crystal; symmetry; theory; result
SrCu4As2; P42/mnm; HSE06; calculated electronic band gap 0.00 eV
Zr2Ti2C3; C2/m; r²SCAN; "N_4d(EF) of Zr in states/(eV·Zr atom) 0.46; N_3d(EF) of Ti in states/(eV·Ti atom) 0.68; N_2p(EF) of C in states/(eV·C atom) 0.076"